Simulation summary

Hf₀.₅Zr₀.₅O₂ in the monoclinic P21/c phase, Ta substituting on 12.5% of cation sites and N on 6.25% of anion sites (no applied stress, one SQS realization with cell contents Hf₁₄Zr₁₄Ta₄O₆₀N₄) was studied in r2SCAN+rVV10, where its mean Born charge of tantalum equals 6.10 e, its mean Born charge of hafnium equals 5.24 e, its mean Born charge of zirconium equals 5.28 e, its mean Born charge of oxygen equals -2.65 e and its mean Born charge of nitrogen equals -3.22 e.